Calculated properties

Compound & Case & Functional & Remark & Rise of the departing fragment at a time of 369.41 fs [Å] & Rise of the departing fragment at a time of 423.79 fs [Å] & Rise of the departing fragment at a time of 479.97 fs [Å] \\
\hline
aminated monoclinic HfO2(001), with 3.8 bridging NH2 and 3.8 bridging OH per nm², then modified (added HCl: 1.9 per nm²) & recoil ejection of HfCl from the surface, kick along the outward normal to the group HfCl as a whole with ligands that it shared with its neighbours, which has 6 Hf-O and 1 Cl-Hf bonds to the surface and whose Hf lies 3.18 Å below the highest atom, 1.06 nm² cell at 0 K, one trajectory after a recoil of 25.11 eV, the departing fragment being the kicked atoms with any ligands that hung on them, less any that have broken away & r²SCAN molecular dynamics & may be off, as the trajectory didn't conserve energy well & 6.50 & 7.01 & 7.50 \\